DFT results

Q: What does r2SCAN give for Au at the Ru(0001)/TiN(111) coincidence interface with Ti-terminated TiN (energetically preferred site, 1.01 nm² of interface per solute atom, 16:13 surface cells matched at 13.9°, mismatch strain of 0.3% and 0.3% taken up by TiN) (remark: an idealized interface, with no sites tried inside the TiN)?
A: The r_min(Au–Ru) measured from the solute is 2.70 Å, the r_min(Au–Ti) measured from the solute is 2.76 Å, the r_min(Au–N) measured from the solute is 3.30 Å, the q_Bader of the Au solute is -0.88 e, the Hirshfeld-projected local moment on the Au impurity atom is 0.00 μB and the Voronoi volume of the Au solute is 14.8 Å^3.